(0001)-oriented Ru with a (2×2) superstructure of hcp-bound O (one O per four surface Ru atoms), inhibitor layer of butanethiol (bound by BuSH → C4H9S* + ½ H2), simulation cell cross-section 1.76 nm²; rev-vdW-DF2//r2SCAN+rVV10 (remark: r2SCAN+rVV10 missed its lab check on layers' densities and losses); saturated surface coverage, with filling stopped when sites run out or the energy gain per further molecule is more than 1.6 eV below that of the first 5.7 molecules per nm²